Computed values

hydroxylated α-cristobalite SiO₂(101) (single silanols, 4.9 OH/nm²), band of the bend of CH bonded to two C and Hf (mixed with the Si-O stretch of OH bonded to Si; the 4th highest in wavenumber of 5 such; 5 modes per cell) at the reacting site after the step O-Hf(C5H5)2Cl* + H2O → O-Hf(C5H5)2(OH)* + HCl (earlier: HfCp2Cl2 binds at O-H and loses Cl as HCl), cell area 1.6 nm²
functional: r2SCAN+rVV10
remark: such values missed their lab check in r2SCAN+rVV10; the product may have lower forms
harmonic wavenumber of the lowest mode in the band: 917 cm⁻¹
harmonic wavenumber of the highest mode in the band: 946 cm⁻¹

β-Si₃N₄(0001) with surface densities of 6.0 nm⁻² for NH₂ and 6.0 nm⁻² for NH, band of the antisymmetric N-C stretch of CH3 bonded to N (mixed with the rock of CH3 bonded to N; 2 modes per cell) at the reacting site after the step N-H* + HfCp(NMe2)3 → N-Hf(C5H5)(NMe2)2* + HNMe2, cell area 1.5 nm²
functional: r2SCAN+rVV10
remark: such values missed their lab check in r2SCAN+rVV10; the product may have lower forms
harmonic wavenumber of the lowest mode in the band: 1148 cm⁻¹
harmonic wavenumber of the highest mode in the band: 1163 cm⁻¹
harmonic wavenumber for polarization perpendicular to the surface: 1163 cm⁻¹
harmonic IR band position for light polarized parallel to the surface: 1155 cm⁻¹